Simulation summary

initially bare amorphous InGaZnO4, with O replaced by 2 Cl at 0.9 per nm², recoil ejection of ZnCl from the surface, Zn at z_top − 1.37 Å (z_top = highest atom), ZnCl kicked as one unit along the outward normal with its shared ligands, bonded to the surface via 2 Zn-O, 1 Zn-Cl and 1 Cl-Zn, A = 1.16 nm², T = 0 K, 12.04 eV recoil, single trajectory; r2SCAN molecular dynamics (remark: a learned potential made the glass); outward z-displacement of ZnCl at time 10.55 fs: 0.500 Å; outward z-displacement of ZnCl at time 22.09 fs: 1.02 Å; outward z-displacement of ZnCl at time 34.09 fs: 1.54 Å; outward z-displacement of ZnCl at time 47.01 fs: 2.05 Å; outward z-displacement of ZnCl at time 61.13 fs: 2.56 Å; outward z-displacement of ZnCl at time 75.32 fs: 3.03 Å